With PBEsol, we obtain for Ruddlesden-Popper-type Ba3Ti2O7 (fully relaxed) (remark: not checked against measurements) an energy relative to 2 perovskite BaTiO3 + 1 rock-salt BaO of -391.0 meV per formula unit.